Calculated properties

When Ta-site Re in amorphous Ta₄N (site average) is calculated with RPBE on r²SCAN geometries (remark: not checked against measurements; a learned potential made the glass), the substitution energy (against bulk Re and bulk Ta) is 0.32 eV.

We ran r²SCAN+rVV10//rev-vdW-DF2 on H₂O* → OH* + H* on Ru(101̄5) precovered with 5.9 C₂H₅/nm² (cell cross-section 1.35 nm^2) (remark: the same calculation in rev-vdW-DF2 missed its lab check on clean surfaces' barriers; the layer has a lower arrangement that the search missed; the search may have missed a lower arrangement of the layer) and found that its activation barrier from the adsorbed reactant is 0.56 eV.